PBEsol predicts that a (001)-oriented film of Au2Cu (~11 Å thick, outermost Au replaced by Pd) has a mean distance to the closest neighbouring atom of 2.594 angstrom, a thickness between the outermost atoms of 8.876 angstrom and a distance from a substituent to the closest unsubstituted atom of the slab of 2.561 angstrom.
LDA predicts that a neutral missing nickel atom (v_{Ni}) in MgRuNiGa [No. 216] (32-atom host supercell) has a density of states within about 0.4 eV of the Fermi energy of 0.520 states/eV per atom.
AM05 predicts that substitutional cobalt on the gallium site (Co_{Ga}) in chalcopyrite AgGaTe2 (1-in-8 replacement) (remark: doubtful: it includes the strain energy of another functional's geometry) has a substitutional energy of 2.29 eV.
BEEF-vdW predicts that substitutional platinum on the nickel site (Pt_{Ni}) in La2YNi [No. 99] (1-in-8 replacement) (remark: doubtful: it includes the strain energy of another functional's geometry) has a substitutional energy of -1.54 eV.
HISS predicts that the (010) Mg6Pd5Sn surface [No. 71] (10.0-Å-thick slab) (remark: doubtful: it includes the strain energy of another functional's geometry) has a γ_surf of 1.12 J/m².
PET-OMat-S (machine-learned potential) gives Ru6CoRhAl8 [No. 65] a transverse acoustic velocity v_T in polycrystalline form of 3.648 km s⁻¹ and a θ_D^el of 509.9 K.
LDA gives the (11-20) Mg2YCu2Ge2 surface [No. 166] (4.2-Å-thick slab) a computed E_g of 0.00 eV.
AM05 predicts that the (100) Rb2KOCl surface [No. 63] (8.2-Å-thick slab) (remark: doubtful: the pseudopotential, basis or grid may have caused an error) has an E_vac − E_VBM of 1.18 eV.
BLYP gives Cd2SeTe [No. 122] a V/N of 35.4 Å³/atom.
BEEF-vdW predicts that a neutral missing carbon atom (v_{C}) (next to 4 Nb and 2 Ti) in Ti3Nb3C2N4 [No. 6] (24-atom host supercell) has a density of states within about 0.4 eV of the Fermi energy of 0.414 states/eV per atom.
rev-vdW-DF2 predicts that substitutional antimony on the niobium site (Sb_{Nb}) in cubic perovskite BaNbO3 [No. 221] (1-in-8 replacement) (remark: doubtful: the k-mesh, or the interpolation on it, may be too coarse) has a density of states within about 0.4 eV of the Fermi energy of 0.316 states/eV per atom.
PET-MAD-S 1.6 (machine-learned potential) predicts that the (110) Mg4AgIn5 surface [No. 123] (9.1-Å-thick slab) has a γ_surf of 0.62 J/m².
HSE06 gives the (101) t-LaNbO4 surface (4.9-Å-thick slab) a γ_surf of 0.77 J/m².
PBEsol+SOC gives the (110) HfMnIrRh surface [No. 216] (4.4-Å-thick slab) a work function of 4.24 eV.
PBEsol predicts that substitutional tin on the palladium site (Sn_{Pd}) in CsCl-type PdAl (doped with 3.12% tin) has a density of states within about 0.4 eV of the Fermi energy of 0.312 states/eV per atom.
EV93 predicts that the (100) surface of Ga3Al2P5 [Imm2] (7.7 Å film) has a computed lowest direct band-gap energy E_dir of 1.678 eV.